crystal, symmetry, method, result
CrHPO3·2H2O, No. 19, r2SCAN+U, electron mass (along b) 2.8 m_e; electron mass (along c) 33 m_e
strontium copper aluminum sulfide SrCuAlS3, No. 11, r2SCAN, electron mass (along b) 0.27 m_e; electron mass (along [101]) 0.84 m_e; electron mass (at 6° from [10−1]) 1.9 m_e
Ge2BrF4, No. 5, r2SCAN+rVV10, electron mass (at 27° from the normal to the ab plane) 0.61 m_e; electron mass (at 2° from [10−1]) 0.89 m_e; electron mass (along b) 0.98 m_e
tungsten pentafluoride (WF5), No. 15, r2SCAN+U+rVV10, electron mass (along [101]) 1.9 m_e
cesium zinc chromium telluride CsZnCrTe3, No. 11, r2SCAN+rVV10, electron mass (at 3° from [101]) 0.36 m_e; electron mass (along b) 0.64 m_e; electron mass (at 3° from [10−1]) 1.7 m_e
C14H14Cl4O, P-1, r2SCAN+rVV10, electron mass (at 13° from a) 2.9 m_e; electron mass (at 15° from the normal to the ac plane) 7.6 m_e; electron mass (at 7° from the normal to the ab plane) 26 m_e
strontium calcium magnesium phosphide SrCaMgP2, No. 36, r2SCAN+rVV10, electron mass (along a) 0.18 m_e; electron mass (along c) 0.76 m_e; electron mass (along b) 0.92 m_e
barium scandium neptunium oxide Ba3Sc2NpO9, No. 164, r2SCAN, electron mass (in the ab plane) 19 m_e; electron mass (along c) 39 m_e
ordered Cs1.5Li0.5ThS3, No. 12, r2SCAN+rVV10, electron mass (at 13° from a) 0.60 m_e; electron mass (along b) 0.75 m_e; electron mass (at 13° from the normal to the ab plane) 0.84 m_e
lanthanum gallium fluoride LaGaF, No. 166, r2SCAN, electron mass (in the ab plane) 0.62 m_e; electron mass (along c) 0.58 m_e
silver bismuth rhodium oxide AgBi2RhO6, No. 146, r2SCAN, electron mass (in the ab plane) 0.78 m_e; electron mass (along c) 0.88 m_e
TbTmGeI2, P3m1, r2SCAN+rVV10, electron mass (in the ab plane) 0.23 m_e; electron mass (along c) 1.3 m_e
KCd4AsP2, No. 166, r2SCAN+rVV10, electron mass (in the ab plane) 0.043 m_e; electron mass (along c) 0.23 m_e
C20H19Br, No. 7, r2SCAN+rVV10, electron mass (at 14° from the normal to the bc plane) 1.9 m_e; electron mass (along b) 4.4 m_e; electron mass (at 14° from c) 6.0 m_e
titanium vanadium oxide TiVO4, No. 14, r2SCAN+U, electron mass (along c) 0.53 m_e; electron mass (along b) 2.2 m_e
barium calcium telluride Ba2CaTe3, No. 70, r2SCAN+rVV10, electron mass (along b) 0.37 m_e; electron mass (along a) 0.38 m_e; electron mass (along c) 0.41 m_e